DFT results

We ran HSE06 on BeCd4Se4S in #82 (remark: doubtful: it includes the strain energy of another functional's geometry) and found that its energy of mixing from BeCd4Se5 and BeCd4S5 in the I-4 structure is 3.845 meV/atom.